AM05 predicts that a Zr$_\text{Sc}$ center in wolframite-type ScTaO$_4$ in P2/c, no. 13 (on 1 of 4 sublattice sites) has a total magnetic moment per cell of 0.919 μ_B and a maximum site-projected spin moment of 0.154 μ_B.
r²SCAN predicts that ordered W$_{0.5}$Mo$_{0.5}$N in P6$_3$/mmc, no. 194 has a mean density of states in a window of roughly ±0.4 eV centred on E$_F$ of 0.347 states/eV per atom.
GGA-PBE gives a neutral V$_\text{Si}$ center in Hf$_2$Si in I4/mcm, no. 140 (Si-rich limit, 24-atom supercell) (remark: doubtful: it includes the strain energy of another functional's geometry) a defect formation energy of 3.37 eV.
GGA-PBEsol predicts that a neutral V$_\text{Sc}$ center in ordered Sc$_{0.5}$In$_{0.5}$N in P4/mmm, no. 123 (32-site supercell) has an avg. 1NN radial relaxation around the defect (+ outward, − inward) of 0.147 angstrom and a greatest distance moved by any host atom of 0.157 angstrom.
GGA-PBEsol predicts that the (100) surface of YFe2Si2 in I4/mmm (7.8 Å film) (remark: doubtful) has a work function φ of 4.45 eV.
GGA-PBEsol gives a neutral V$_\text{Fe}$ center in Fe$_2$B in I4/mcm, no. 140 (B-rich limit, 24-atom supercell) a defect formation energy of 1.71 eV.
optB88-vdW gives InScO$_3$ in C2/m, no. 12 a calculated lowest direct bandgap of 3.037 eV.
GGA-PBE predicts that NiCu in Pm-3m, no. 221 has a mean magnitude of the group velocity on the Fermi surface of 2.071 10⁵ m/s and a maximum site-projected spin moment of 0.102 μ_B.
DFT-LDA gives a neutral W-on-Te antisite in a sheet of WSeTe (under +1.2% of biaxial strain in its plane, 36-atom cell) (remark: doubtful) a work function φ of 4.76 eV.
GGA-PBEsol predicts that a (11-20)-oriented TiAl surface in P-6m2, no. 187 (7.2 Å thick layer) has a work function φ of 3.07 eV.
GGA-PBE predicts that a (010)-oriented ordered W$_{0.5}$Mo$_{0.5}$ surface in Cmmm, no. 65 (6.7 Å thick layer) has a surface formation energy of 3.11 J/m2.
HSE gives ilmenite-type ZnTiO3 in R-3 a calculated lowest direct bandgap of 4.790 eV. As measured, it has a band gap of 3.1 eV.